Calculated properties

formula, space group, functional, density of states within about 0.4 eV of the Fermi energy [states/eV per atom]
Mg2O8SnWZn2, C2/m, GGA-PBEsol, 0.286